Computed values

tetragonal Fe6GaAl (P4/mmm); r²SCAN; largest atom-resolved magnetic moment: 2.59 μB; magnetization: 1.75 T; abs((N_↑ − N_↓)/(N_↑ + N_↓)) at E_F: 46 %; ferromagnetic stabilization energy relative to the lowest competing magnetic order: 147 meV per magnetic atom
cubic Cs2CdPdCl6 (Fm-3m); r2SCAN+rVV10; largest atom-resolved magnetic moment: 1.13 μB; magnetization: 0.00 T; ferromagnetic stabilization energy relative to the lowest competing magnetic order: -117.1 meV per magnetic atom